First-principles data

Calculations on Si atom adsorption on the (111) surface of Cu (#225) (unreconstructed stepped (332) surface, 11.7 Å wide terraces, close-packed B steps with triangular microfacets, Si adsorbed in fcc hollows at the terrace center every 7.6 Å parallel to the step, each bound to 3 terrace Cu) with PBEsol yield a height relative to the unrelaxed terrace of 1.65 Å and a shortest Si-Cu interatomic distance of 2.28 Å.